DFT results

We ran LAK on r2SCAN geometries on an O atom (bonded to 4 In at 2.18 to 2.36 Å) in amorphous In-Ga-Zn oxide (In:Ga:Zn = 10:1:1) (defect-free, quenched sample 2) (remark: such values missed their lab check; a learned potential made the glass) and found that its C_Q(¹⁷O) is -2.23 MHz.

When an O atom (bonded to 3 In; 3.15 Å from the defect) at an O vacancy holding two H (charge +2; as one H on metal and a hydroxyl; the missing O was bonded to 4 In; nearest metals In at 2.0 Å, In at 2.3 Å, In at 2.4 Å, In at 3.0 Å and In at 3.7 Å) in amorphous In2O3 (a-In2O3) is calculated with r2SCAN (remark: such values missed their lab check; a learned potential made the glass), the C_Q(¹⁷O) is 4.37 MHz and the asymmetry parameter of the nuclear quadrupole interaction is 0.48.

When an O atom (bonded to 1 In and 2 Zn at 1.87 to 2.09 Å) in amorphous 2:1:2 indium-gallium-zinc oxide (pristine structure from quench run 4) is calculated with r2SCAN with semicore states (remark: such values missed their lab check; a learned potential made the glass), the C_Q(¹⁷O) is 4.67 MHz.

We ran HSE06 on r2SCAN geometries on an O atom (bonded to 2 In and 1 Zn at 1.87 to 2.08 Å) in amorphous InGaZnO4 of low density (5.53 g/cm³) (defect-free, quenched sample 6) (remark: such values missed their lab check; a learned potential made the glass) and found that its C_Q(¹⁷O) is 4.80 MHz.

When an O atom (bonded to 1 Ga and 2 Zn; 2.84 Å from the defect) at an O vacancy holding two H (charge 0; as two H on metals; the missing O was bonded to 2 Ga and 1 Zn; nearest metals Ga at 1.8 Å, Zn at 2.0 Å, Zn at 2.5 Å, Zn at 2.6 Å and Zn at 3.5 Å) in amorphous gallium-zinc oxide (1:2 Ga:Zn) is calculated with r2SCAN (remark: such values missed their lab check; a learned potential made the glass; includes a lasting rearrangement of the glass), the C_Q(¹⁷O) is 4.46 MHz and the asymmetry parameter of the nuclear quadrupole interaction is 0.36.

We ran r2SCAN on an O atom (bonded to 2 In, 1 Ga and 1 Zn; 2.89 Å from the defect) at an O vacancy holding one H (charge -1; as H on metal; the missing O was bonded to 3 In and 1 Zn; nearest metals Zn at 1.9 Å, In at 2.2 Å, In at 2.2 Å, In at 2.8 Å and Zn at 3.5 Å) in amorphous 2:1:1 indium-gallium-zinc oxide (remark: such values missed their lab check; a learned potential made the glass; it may ionize in a larger cell; metals trap two of the electrons, and in HSE06 such forms are almost never as stable as charge +1) and found that its C_Q(¹⁷O) is -2.18 MHz and its asymmetry parameter of the nuclear quadrupole interaction is 0.53.

We ran HSE06 on r2SCAN geometries on an O atom (bonded to 1 In, 1 Ga and 2 Zn at 1.89 to 2.29 Å) in amorphous 1:1:2 indium-gallium-zinc oxide (pristine structure from quench run 1) (remark: such values missed their lab check; a learned potential made the glass) and found that its C_Q(¹⁷O) is 4.56 MHz.

When an O atom (bonded to 3 Ga at 1.82 to 1.95 Å) (the higher in coupling of 2 such) in amorphous gallium-zinc oxide (5:1 Ga:Zn) (pristine structure from quench run 1) is calculated with HSE06 on r2SCAN geometries (remark: such values missed their lab check; a learned potential made the glass), the C_Q(¹⁷O) is 6.04 MHz.

We ran HSE06 on r2SCAN geometries on an O atom (bonded to 1 In and 2 Ga; to 2 In and 1 Ga without the defect; 3.58 Å from the defect) at an O vacancy holding one H (charge -1; as H on metal; the missing O was bonded to 1 In and 2 Ga; nearest metals In at 1.5 Å, Ga at 1.7 Å, Ga at 2.7 Å, Ga at 3.5 Å and In at 3.7 Å) in amorphous indium-gallium oxide (1:1 In:Ga) (remark: such values missed their lab check; a learned potential made the glass; metals trap two of the electrons, and in HSE06 such forms are almost never as stable as charge +1) and found that its C_Q(¹⁷O) is 4.18 MHz.

When an O atom (bonded to 2 In, 1 Ga and 1 Zn at 1.85 to 2.43 Å) in amorphous 2:1:3 indium-gallium-zinc oxide (pristine structure from quench run 2) is calculated with LAK on r2SCAN geometries (remark: such values missed their lab check; a learned potential made the glass), the C_Q(¹⁷O) is 2.30 MHz.

We ran r2SCAN on an O atom (bonded to 1 Ga and 3 Zn at 1.86 to 2.14 Å) in amorphous gallium-zinc oxide (1:5 Ga:Zn) (pristine structure from quench run 2) (remark: such values missed their lab check; a learned potential made the glass; the sign means little, as η is near 1) and found that its C_Q(¹⁷O) is 2.95 MHz and its asymmetry parameter of the nuclear quadrupole interaction is 0.97.

When an O atom (bonded to 3 Ga at 1.85 to 1.91 Å) in amorphous 1:2:1 indium-gallium-zinc oxide (pristine structure from quench run 1) is calculated with r2SCAN (remark: such values missed their lab check; a learned potential made the glass), the C_Q(¹⁷O) is 4.42 MHz and the asymmetry parameter of the nuclear quadrupole interaction is 0.61.

When an O atom (bonded to 3 In and 1 Ga; 3.34 Å from the defect) at interstitial H (charge -1; as H on metal; nearest metals Zn at 1.7 Å, In at 1.9 Å, In at 3.0 Å, In at 3.3 Å and Ga at 3.4 Å) in amorphous 3:1:1 indium-gallium-zinc oxide is calculated with r2SCAN (remark: such values missed their lab check; a learned potential made the glass; usually not the lowest form at this charge), the C_Q(¹⁷O) is 2.17 MHz and the asymmetry parameter of the nuclear quadrupole interaction is 0.33.

We ran LAK on r2SCAN geometries on an O atom (bonded to 4 In; 2.85 Å from the defect) at an O vacancy holding one H (charge +1; as H on metal; the missing O was bonded to 2 In, 1 Ga and 1 Zn; nearest metals Zn at 2.0 Å, In at 2.1 Å, Ga at 2.3 Å, In at 2.5 Å and Zn at 3.2 Å) in amorphous 3:1:2 indium-gallium-zinc oxide (remark: such values missed their lab check; a learned potential made the glass; the sign means little, as η is near 1) and found that its C_Q(¹⁷O) is 2.51 MHz.

When an O atom (bonded to 2 In, 1 Ga and 1 Zn at 1.88 to 2.35 Å) in amorphous 2:2:1 indium-gallium-zinc oxide (pristine structure from quench run 2) is calculated with LAK on r2SCAN geometries (remark: such values missed their lab check; a learned potential made the glass), the C_Q(¹⁷O) is 2.64 MHz.

When an O atom (bonded to 2 In and 2 Ga; 3.49 Å from the defect) at interstitial H (charge -1; as a hydroxyl; nearest metals Ga at 2.5 Å, In at 2.6 Å, Ga at 2.7 Å, In at 2.7 Å and In at 3.5 Å) in amorphous In-Ga oxide (In:Ga = 1:2) is calculated with LAK on r2SCAN geometries (remark: such values missed their lab check; a learned potential made the glass; metals trap two of the electrons, and in HSE06 such forms are almost never as stable as charge +1; includes a lasting rearrangement of the glass), the C_Q(¹⁷O) is -2.03 MHz.

When an O atom (bonded to 3 In and 1 Ga; 2.94 Å from the defect) at an O vacancy holding one H (charge -1; as H on metal; the missing O was bonded to 3 In and 1 Ga; nearest metals In at 1.7 Å, Ga at 2.2 Å, In at 2.2 Å, Ga at 2.5 Å and Ga at 3.5 Å) in amorphous indium-gallium oxide (2:1 In:Ga) is calculated with r2SCAN (remark: such values missed their lab check; a learned potential made the glass; metals trap two of the electrons, and in HSE06 such forms are almost never as stable as charge +1), the C_Q(¹⁷O) is 2.88 MHz and the asymmetry parameter of the nuclear quadrupole interaction is 0.20.

When an O atom (bonded to 3 Ga; 2.70 Å from the defect) at an O vacancy holding one H (charge -1; as H on metal; the missing O was bonded to 3 Ga; nearest metals Ga at 1.1 Å, Ga at 1.6 Å, Ga at 2.5 Å, Ga at 3.1 Å and Ga at 3.4 Å) in amorphous Ga2O3 (a-Ga2O3) is calculated with r2SCAN (remark: such values missed their lab check; a learned potential made the glass; metals trap two of the electrons, and in HSE06 such forms are almost never as stable as charge +1), the C_Q(¹⁷O) is 5.80 MHz and the asymmetry parameter of the nuclear quadrupole interaction is 0.28.

We ran HSE06 on r2SCAN geometries on an O atom (bonded to 2 In and 2 Ga at 1.90 to 2.19 Å) in amorphous indium-gallium oxide (3:1 In:Ga) (pristine structure from quench run 1) (remark: such values missed their lab check; a learned potential made the glass) and found that its C_Q(¹⁷O) is 2.45 MHz.

We ran r2SCAN on an O atom (bonded to 1 In and 2 Ga; 3.47 Å from the defect) at interstitial H (charge +1; as a hydroxyl; nearest metals Ga at 2.4 Å, Zn at 2.5 Å, Ga at 3.1 Å, In at 3.2 Å and Zn at 3.7 Å) in amorphous In-Ga-Zn oxide (In:Ga:Zn = 3:2:1) (remark: such values missed their lab check; a learned potential made the glass) and found that its C_Q(¹⁷O) is 6.21 MHz and its asymmetry parameter of the nuclear quadrupole interaction is 0.34.

When an O atom (bonded to 2 Ga and 2 Zn at 1.88 to 2.24 Å) in amorphous 1:3:2 indium-gallium-zinc oxide (pristine structure from quench run 1) is calculated with LAK on r2SCAN geometries (remark: such values missed their lab check; a learned potential made the glass), the C_Q(¹⁷O) is 3.55 MHz.

When an O atom (bonded to 1 In and 3 Zn; 3.45 Å from the defect) at interstitial H (charge -1; as H on metal; nearest metals Zn at 1.7 Å, Zn at 1.7 Å, Zn at 1.8 Å, Zn at 2.8 Å and In at 3.2 Å) in amorphous indium-zinc oxide (1:2 In:Zn) is calculated with HSE06 on r2SCAN geometries (remark: such values missed their lab check; a learned potential made the glass; it may ionize in a larger cell; usually not the lowest form at this charge), the C_Q(¹⁷O) is -2.18 MHz.

We ran LAK on r2SCAN geometries on an O atom (bonded to 2 In and 2 Zn at 2.01 to 2.22 Å) in amorphous In-Ga-Zn oxide (In:Ga:Zn = 4:1:1) (defect-free, quenched sample 2) (remark: such values missed their lab check; a learned potential made the glass) and found that its C_Q(¹⁷O) is -2.04 MHz.

We ran HSE06 on r2SCAN geometries on an O atom (neighbours Ga at 1.93 Å (which has 4 O), Ga at 1.97 Å (5 O), Zn at 2.04 Å (5 O), Zn at 2.04 Å (4 O); 2.94 Å from the defect) at an O vacancy holding one H (charge +1; as H on metal; the missing O was bonded to 2 Ga and 2 Zn; nearest metals Zn at 1.8 Å, Zn at 2.0 Å, Ga at 2.5 Å, Zn at 3.0 Å and Ga at 3.0 Å) in amorphous Ga-Zn oxide (Ga:Zn = 1:1) (remark: such values missed their lab check; a learned potential made the glass) and found that its C_Q(¹⁷O) is -3.05 MHz and its asymmetry parameter of the nuclear quadrupole interaction is 0.73.

We ran LAK on r2SCAN geometries on an O atom (of a hydroxyl; neighbours Zn at 2.25 Å (which has 5 O), In at 2.33 Å (6 O), In at 2.48 Å (5 O); H at 0.969 Å; 0.97 Å from the defect) at interstitial H (charge +1; as a hydroxyl; nearest metals Zn at 2.6 Å, In at 2.8 Å, Zn at 2.8 Å, In at 2.9 Å and Ga at 3.0 Å) in amorphous In-Ga-Zn oxide (In:Ga:Zn = 5:1:3) (remark: such values missed their lab check; a learned potential made the glass; includes a lasting rearrangement of the glass) and found that its C_Q(¹⁷O) is -7.04 MHz and its asymmetry parameter of the nuclear quadrupole interaction is 0.49.

When an O atom (bonded to 2 In and 2 Ga; 2.69 Å from the defect) at interstitial H (charge -1; as H on metal; nearest metals Ga at 1.7 Å, In at 2.3 Å, Ga at 2.5 Å, In at 2.8 Å and In at 3.1 Å) in amorphous indium-gallium oxide (1:5 In:Ga) is calculated with r2SCAN (remark: such values missed their lab check; a learned potential made the glass; usually not the lowest form at this charge), the C_Q(¹⁷O) is 3.52 MHz and the asymmetry parameter of the nuclear quadrupole interaction is 0.45.

We ran LAK on r2SCAN geometries on an O atom (bonded to 2 In and 1 Ga; 2.58 Å from the defect) at interstitial H (charge +1; as a hydroxyl; nearest metals Ga at 2.5 Å, Zn at 2.5 Å, In at 3.0 Å, Ga at 3.4 Å and In at 3.4 Å) in amorphous 1:4:1 indium-gallium-zinc oxide (remark: such values missed their lab check; a learned potential made the glass) and found that its C_Q(¹⁷O) is 3.94 MHz.

When an O atom (bonded to 2 In and 2 Zn at 1.95 to 2.24 Å) in amorphous indium-zinc oxide (1:3 In:Zn) (pristine structure from quench run 4) is calculated with r2SCAN with semicore states (remark: such values missed their lab check; a learned potential made the glass), the C_Q(¹⁷O) is -1.58 MHz.

When an O atom (bonded to 4 Zn; 2.38 Å from the defect) at interstitial H (charge +1; as a hydroxyl; nearest metals Zn at 2.6 Å, Zn at 2.6 Å, In at 2.6 Å, Zn at 2.8 Å and Zn at 2.8 Å) in amorphous In-Ga-Zn oxide (In:Ga:Zn = 5:1:6) is calculated with LAK on r2SCAN geometries (remark: such values missed their lab check; a learned potential made the glass; includes a lasting rearrangement of the glass), the C_Q(¹⁷O) is 2.44 MHz.